Calculations on Co<sub>2</sub>AlSi<sub>2</sub> (space group P-3m1, trigonal) with DFT-PBEsol yield an energy of formation of -0.62 eV/atom. Calculations on CuHg<sub>2</sub>AlTe<sub>4</sub> (space group Pmn2<sub>1</sub>, orthorhombic) with DFT-r2SCAN yield an energy of formation of -0.30 eV/atom. With r2SCAN+rVV10, we obtain for CaLaGa (space group P6<sub>3</sub>/mmc, hexagonal) an energy of formation of -0.52 eV/atom. Calculations on 1T-chromium diselenide with vdW-DF-cx yield an energy of formation of -0.46 eV/atom. With DFT-r2SCAN, we obtain for La<sub>4</sub>ScN<sub>4</sub> (space group I4/m, tetragonal) an energy of formation of -1.38 eV/atom. With r2SCANh, we obtain for Mg<sub>3</sub>Zn<sub>12</sub>SiSe<sub>16</sub> (space group I-4m2, tetragonal) an energy of formation of -0.91 eV/atom. With r2SCAN+U+rVV10, we obtain for GdCuO<sub>2</sub> (space group R-3m, rhombohedral) an energy of formation of -2.56 eV/atom. Calculations on Ca<sub>2</sub>HgZnS<sub>4</sub> (space group I-42m, tetragonal) with DFT-r2SCAN yield an energy of formation of -1.32 eV/atom. With r2SCAN+rVV10, we obtain for La<sub>16</sub>MgPd<sub>15</sub>Sb<sub>32</sub> (space group I-42m, tetragonal) an energy of formation of -0.99 eV/atom. Calculations on Hf<sub>3</sub>Pd<sub>3</sub>Al<sub>2</sub> (space group C2/m, monoclinic) with DFT-r2SCAN yield an energy of formation of -0.65 eV/atom. With r2SCAN+rVV10, we obtain for Ca2Pt2Sn (space group C2/c) an energy of formation of -1.01 eV/atom. Calculations on Zn<sub>7</sub>Hf<sub>8</sub>SbF<sub>48</sub> (space group P-1, triclinic) with PBE0 yield an energy of formation of -3.37 eV/atom. Calculations on Rh<sub>36</sub>IrSn<sub>23</sub> (space group R3, rhombohedral) with DFT-r2SCAN yield an energy of formation of -0.30 eV/atom. Calculations on Cs16Hg8I7Br24Cl (space group Cm) with HSEsol yield an energy of formation of -1.36 eV/atom. With r2SCAN+rVV10, we obtain for NaSbSe<sub>2</sub> (space group R-3m, rhombohedral) an energy of formation of -0.73 eV/atom. With DFT-r2SCAN, we obtain for PdPt<sub>4</sub> (space group Immm, orthorhombic) an energy of formation of -0.02 eV/atom. Calculations on SrIn<sub>2</sub>P<sub>2</sub> (space group P6<sub>3</sub>/mmc, hexagonal) with DFT-HSE06 yield an energy of formation of -0.71 eV/atom. With DFT-r2SCAN, we obtain for gadolinium hafnate (Gd<sub>2</sub>Hf<sub>2</sub>O<sub>7</sub>) (space group Fd-3m, cubic) an energy of formation of -3.80 eV/atom. With DFT-r2SCAN, we obtain for AgGa<sub>5</sub>Se<sub>4</sub>S<sub>4</sub> (space group P-42m, tetragonal) an energy of formation of -0.70 eV/atom. With DFT-r2SCAN, we obtain for MgInF<sub>5</sub> (space group C2/c, monoclinic) an energy of formation of -3.23 eV/atom. Calculations on K<sub>4</sub>Na<sub>4</sub>W<sub>7</sub>MoO<sub>24</sub> (space group P4mm, tetragonal) with r2SCAN+rVV10 yield an energy of formation of -2.35 eV/atom. With DFT-r2SCAN, we obtain for Nb<sub>2</sub>W<sub>3</sub> (space group I4/mmm, tetragonal) an energy of formation of -0.06 eV/atom. Calculations on AlGeTe<sub>3</sub> (space group P-31m, trigonal) with r2SCAN+rVV10 yield an energy of formation of -0.29 eV/atom. With DFT-PBEsol, we obtain for YTa2N4 (space group Cmcm) an energy of formation of -1.49 eV/atom. Calculations on Li7Mg6 (space group R-3m) with DFT-r2SCAN yield an energy of formation of -0.01 eV/atom. With DFT-HSE06, we obtain for erbium pyrogermanate (Er<sub>2</sub>Ge<sub>2</sub>O<sub>7</sub>) (space group Fd-3m, cubic) an energy of formation of -2.74 eV/atom. With r2SCAN+rVV10, we obtain for Cs<sub>2</sub>Li<sub>2</sub>HfSe<sub>4</sub> (space group C222, orthorhombic) an energy of formation of -1.54 eV/atom. Calculations on β-copper pyrovanadate with r2SCAN+U+rVV10 yield an energy of formation of -1.76 eV/atom. Calculations on SnSbTe<sub>2</sub> (space group R-3m, rhombohedral) (spin-unpolarized) with DFT-r2SCAN yield an energy of formation of -0.12 eV/atom. Calculations on Y<sub>16</sub>SnRu<sub>15</sub>O<sub>48</sub> (space group P-1, triclinic) with DFT-r2SCAN yield an energy of formation of -2.45 eV/atom. With r2SCANh, we obtain for LuBi<sub>3</sub>Nb<sub>12</sub>O<sub>36</sub> (space group Cm, monoclinic) an energy of formation of -2.73 eV/atom. Calculations on WN2 (space group P6422) with DFT-r2SCAN yield an energy of formation of -0.30 eV/atom.